Computed values

YAg2Sn [Pmmn] by r2SCAN → ε2 at 3 eV excluding the intraband (Drude) term 11, ε2 at 5 eV excluding the intraband (Drude) term 8.7
NiCuZn [Imm2] by r2SCAN → ε2 at 0.5 eV excluding the intraband (Drude) term 41, ε2 at 0.75 eV excluding the intraband (Drude) term 26, ε2 at 1 eV excluding the intraband (Drude) term 30, ε2 at 1.25 eV excluding the intraband (Drude) term 25, ε2 at 1.5 eV excluding the intraband (Drude) term 21, ε2 at 2 eV excluding the intraband (Drude) term 15
LaCuAlGe2 [I-4m2] by r2SCAN → ε2 at 3 eV excluding the intraband (Drude) term 16, ε2 at 5 eV excluding the intraband (Drude) term 9.4
CaYMg2Au4 [P4/mmm] by r2SCAN → ε2 at 0.5 eV excluding the intraband (Drude) term 88, ε2 at 0.75 eV excluding the intraband (Drude) term 45, ε2 at 1 eV excluding the intraband (Drude) term 22, ε2 at 1.25 eV excluding the intraband (Drude) term 12, ε2 at 1.5 eV excluding the intraband (Drude) term 7.0, ε2 at 2 eV excluding the intraband (Drude) term 5.6
LaPdCu2Ga2 [Cmmm] by r2SCAN → ε2 at 0.5 eV excluding the intraband (Drude) term 71, ε2 at 0.75 eV excluding the intraband (Drude) term 36, ε2 at 1 eV excluding the intraband (Drude) term 27, ε2 at 1.25 eV excluding the intraband (Drude) term 19, ε2 at 1.5 eV excluding the intraband (Drude) term 17, ε2 at 2 eV excluding the intraband (Drude) term 13
MgRuRhSb [F-43m] by r2SCAN → ε2 at 3 eV excluding the intraband (Drude) term 15, ε2 at 5 eV excluding the intraband (Drude) term 11
Zr2CuZn3 [P63/mmc] by r2SCAN → ε2 at 0.5 eV excluding the intraband (Drude) term 68, ε2 at 0.75 eV excluding the intraband (Drude) term 49, ε2 at 1 eV excluding the intraband (Drude) term 39, ε2 at 1.25 eV excluding the intraband (Drude) term 34, ε2 at 1.5 eV excluding the intraband (Drude) term 28, ε2 at 2 eV excluding the intraband (Drude) term 16
Y2Rh5Al2Sn [P4/mbm] by r2SCAN → ε2 at 3 eV excluding the intraband (Drude) term 9.3, ε2 at 5 eV excluding the intraband (Drude) term 11